Simulation summary

MoZrW$_{2}$Te$_{8}$ (#6)
functional: r2SCAN+D3(BJ)+SOC
remark: doubtful: it includes the strain energy of another functional's geometry
ΔH$_{mix}$ relative to WMoTe$_{4}$ (Pmn21) and WZrTe$_{4}$ (Pmn21): 11.89 meV atom⁻¹